Crystal & Symmetry & Case & Method & Remark & Surface energy per unit area [J/m^2] \\
\hline
half-Heusler MgLiP & F-43m, no. 216 & (211) surface plane & r²SCAN+rVV10 & - & 1.16 \\
B19 IrMo & Pmma, no. 51 & (011) surface plane & r²SCAN & - & 2.92 \\
V$_{2}$ZrYSi$_{2}$ & P4mm, no. 99 & (001) surface plane & r²SCAN & - & 1.24 \\
KP$_{4}$N$_{7}$ & Pmn2$_{1}$, no. 31 & (010) surface plane & r²SCAN & - & 1.19 \\
AlN & Fm-3m & (100) surface & r²SCAN+rVV10 & - & 1.80 \\
NiTmGe$_{3}$ & Cmmm, no. 65 & (100) surface plane, without spin polarization & r²SCAN & - & 1.15 \\
Hg$_{5}$Hf$_{8}$C$_{7}$ & R-3m, no. 166 & (0001) surface plane & r²SCAN+rVV10 & - & 0.62 \\
CaCu5-type Ni$_{5}$Th & - & (10-10) surface plane & GGA-PBE & - & 1.91 \\
CdI & P-3m1, no. 164 & (0001) surface plane & r²SCAN+rVV10 & - & 0.10 \\
rock-salt VN & Fm-3m & (100) surface & r²SCAN+rVV10 & - & 1.51 \\
germanium monotelluride (GeTe) & P6$_{3}$mc, no. 186 & (0001) surface plane & r²SCAN+rVV10 & - & 0.26 \\
Pd$_{2}$B$_{2}$O & I4/mmm, no. 139 & (112) surface plane & GGA-PBE & - & 0.96 \\
Pd$_{3}$Ba$_{2}$Ge & R-3m, no. 166 & (10-11) surface plane & r²SCAN & - & 0.23 \\
PbSiO4 & I41/amd & (112) surface & r²SCAN+rVV10 & - & 1.14 \\
BePt & Pm-3m, no. 221 & (110) surface plane & r²SCAN & - & 1.74 \\
CdPd$_{2}$La$_{2}$ & P4/mbm, no. 127 & (301) surface plane & r²SCAN & - & 1.00 \\
RaBaPt2P2 & P21 & (10-1) surface & r²SCAN & - & 0.68 \\
Au$_{2}$Y & I4/mmm, no. 139 & (112) surface plane & r²SCAN+rVV10 & - & 1.45 \\
BiOBr$_{2}$ & I4/mmm, no. 139 & (105) surface plane & r²SCAN+rVV10 & - & 0.34 \\
TlIrHf$_{4}$ & P4/mmm, no. 123 & (001) surface plane & r²SCAN & - & 1.35 \\
AgPdRa$_{2}$ & Fm-3m, no. 225 & (311) surface plane & r²SCAN+rVV10 & perhaps lowered by a distortion & 0.62 \\
SrNi2B2C & I4/mmm & (112) surface, no spin & r²SCAN & - & 1.14 \\
A15 BeMo$_{3}$ & - & (110) surface plane & r²SCAN & - & 2.92 \\
α-dysprosium(III) sulfide & - & (101) surface plane & r²SCAN & - & 0.64 \\
Cu$_{4}$Dy$_{3}$Ge$_{4}$ & Immm, no. 71 & (121) surface plane & r²SCAN & - & 1.30 \\
LaAc3 & Pm-3m & (111) surface & GGA-PBE & - & 0.61 \\
CaC$_{6}$ & R-3m, no. 166 & (0001) surface plane & r²SCAN+rVV10 & - & 0.57 \\
hafnium oxysulfide (HfOS) & P2$_{1}$3, no. 198 & (110) surface plane & r²SCAN & - & 1.01 \\
CoSbTe & P21/c & (100) surface, no spin & r²SCAN+rVV10 & - & 0.75 \\
Mg2ZnI6 & P-31m & (10-11) surface & r²SCAN+rVV10 & - & 0.20 \\
BaZnO2 & P3121 & (11-21) surface & r²SCAN+rVV10 & may be polar & 1.14 \\
L12 TiPt3 & Pm-3m & (221) surface & GGA-PBE & - & 1.99 \\